DFT results

ZrSi$_{2}$ in #15, Na incorporated on the Zr sublattice (Na$_{Zr}$), on 1 of 10 sublattice sites | r²SCAN+SOC | electronic density of states near the Fermi level (within about 0.4 eV): 0.205 states/eV per atom
Rb$_{2}$TiCl$_{4}$Br$_{2}$ in #139 | PET-OMat-S (machine-learned potential) | C$_{44}$: 5.65 GPa | Poisson's ratio ν$_{H}$ in the Hill approximation: 0.292 | longitudinal wave velocity of the polycrystalline aggregate: 2.315 km/s | S-wave velocity of the polycrystalline material: 1.255 km/s | Θ$_{D}$ (elastic): 131.6 K